rev-vdW-DF2//r2SCAN+rVV10 run on glassy AlF3, ligand transfer F* + SiCl2(CH3)2 → Cl* + SiFCl(CH3)2, which hands Cl to a top Al atom (originally bonded to 5 F), simulation cell with a 1.39 nm² cross-section parallel to the surface (remark: r2SCAN+rVV10 missed its lab check on barriers; a higher saddle may lie on the way; one site of one small amorphous model; the barrier may be largely the molecule's release from another site) finished: Ea from the adsorbed state = 1.28 eV, TS energy relative to separated reactants = 0.31 eV, reverse barrier height referenced to the adsorbed products = 0.74 eV
ωB97M-V//r2SCAN+rVV10 run on Si(100)-(2×1):H with one H on each dimer atom, etch step (*Si)2(*SiH)SiH + H(g) → (*Si)2SiH2 + *SiH• (H• breaking the Si-Si dimer bond), simulation cell with a 1.18 nm² cross-section parallel to the surface (remark: not checked against measurements) finished: energy of reaction, separated reactants to product = -1.25 eV
rev-vdW-DF2 run on O_S in free-standing monolayer penta-PdS2 (remark: such values missed their lab check) finished: E(1-/0) - E_VBM = 1.64 eV, E_CBM - E(1-/0) = -0.34 eV, vacuum-referenced (0/-1) charge transition level = -4.14 eV
ωB97M-V//ωB97X-D3(BJ) run on gaseous TaF4(SMe), name: tetrafluoro(methanethiolato)tantalum (remark: not checked against measurements) finished: VIE = 10.22 eV, adiabatic ionisation energy = 9.28 eV, vertical electron affinity = 0.95 eV, EA_adiab = 1.44 eV, vertical photodetachment energy of the anion = 2.01 eV
r2SCAN+rVV10 run on borophosphosilicate glass (Si28B6P4O75, B:P:Si = 3:2:14), reaction P=O + HF → P(F)-OH of one molecule with one P=O bond, representative site with d(P=O) = 1.45 Å, nearest-neighbour O at 1.45, 1.54, 1.57 and 1.60 Å from the attacked P, =O atom bound to 1 P (remark: not checked against measurements; the glass is a bond-switching model) finished: initial-state energy (molecule next to the bond) referenced to the free gas and the bare glass = -0.29 eV
one-shot HSE06 on r2SCAN+rVV10 orbitals and geometries run on freestanding (100)-oriented film of rocksalt MgO (Fm-3m, 7 cation layers thick), pristine surface, (3×3) cell (remark: not checked against measurements; the k-mesh can miss a band edge) finished: ionisation energy (mean of both faces) = 6.25 eV, EA (average of both surfaces) = 1.16 eV, computed E_gap (counting any surface states) = 5.09 eV
r2SCAN+rVV10 run on amorphous Si3N4 surface with 4.3 NH2 nm⁻² and 4.3 NH nm⁻², reaction N-H* + Hf(NMe2)4 → N-Hf(NMe2)3* + HNMe2 (Hf(NMe2)4 = tetrakis(dimethylamido)hafnium) at a full inhibitor layer of methanesulfonic acid (bound by MeSO3H + NH2* → CH3SO3* + NH3; 3.4 per nm²), cell footprint 1.16 nm² (remark: one patch of a glass that a learned potential made; the slab has a lower form) finished: transition-state Bader charge of the reacting H atom = 0.42 e, transition-state Bader charge of the reacting Hf atom = 2.51 e
r2SCAN-D4//ωB97X-D3(BJ) run on Cl-atom loss on electron ionization of gaseous GeHF2Cl (products: GeHF2⁺ + Cl + 2 e⁻) (remark: not checked against measurements) finished: thermodynamic energy threshold E_thr at 0 K = 13.15 eV